First-principles data

Crystal; Space group; Functional; Result; lab value
AlGaN₄Y₂; Pmm2; DFT (PBE); "density 4.937 g/cm³; mean distance to the nearest neighbour 2.045 Å; lattice constant a 3.541 Å; lattice constant b 4.803 Å; lattice constant c 6.536 Å; mean distance from the Y site to its 5 nearest neighbours 2.323 Å"; -
S₂SeTe₂Zn₅; R3m; DFT (PBEsol); "density 5.181 g/cm³; mean distance to the nearest neighbour 2.423 Å; lattice constant a 4.036 Å; lattice constant c 49.42 Å; mean distance from the Zn site to its 4 nearest neighbours 2.476 Å"; -
Ta6ZrSiC4; P-6m2; DFT (PBE); "density 12.58 g/cm³; mean distance to the nearest neighbour 2.321 Å; lattice constant a 3.143 Å; lattice constant c 19.33 Å; mean distance from the Zr site to its 12 nearest neighbours 3.156 Å"; -
ZnGa4; P4/nbm; DFT (PBEsol); "density 6.490 g/cm³; mean distance to the nearest neighbour 2.619 Å; lattice constant a 5.517 Å; lattice constant c 5.787 Å; mean distance from the Zn site to its 8 nearest neighbours 2.619 Å"; -
GeIr₈Si₇; R3; DFT (PBEsol); "density 14.02 g/cm³; mean distance to the nearest neighbour 2.469 Å; lattice constant a 6.703 Å; lattice constant c 16.50 Å; mean distance from the Ir site to its 13 nearest neighbours 2.734 Å"; -
titanium carbide; P6₃mc; DFT (PBEsol); "density 4.315 g/cm³; mean distance to the nearest neighbour 2.023 Å; lattice constant a 3.528 Å; lattice constant c 8.549 Å; mean distance from the Ti site to its 4 nearest neighbours 2.066 Å"; TiC (face-centred cubic, Fm-3m): density = 4.93 g/cm³ (298 K)
GeO₈SiZr₂; Pmmm; DFT (PBE); "density 5.168 g/cm³; mean distance to the nearest neighbour 1.915 Å; lattice constant a 3.039 Å; lattice constant b 6.503 Å; lattice constant c 6.686 Å; mean distance from the Zr site to its 6 nearest neighbours 2.092 Å"; -
FeNiPdRh; Pmmm; DFT (PBEsol); "density 10.58 g/cm³; mean distance to the nearest neighbour 2.583 Å; lattice constant a 3.578 Å; lattice constant b 3.726 Å; lattice constant c 3.813 Å; mean distance from the Rh site to its 12 nearest neighbours 2.621 Å"; -